| Crystal | Space group | Method | Formation energy [eV per atom] |
|---|---|---|---|
| HfSnK2Se4 | P2/m, monoclinic | r²SCAN | -1.28 |
| Al4Hf3B2 | R32, rhombohedral | LAK | -0.25 |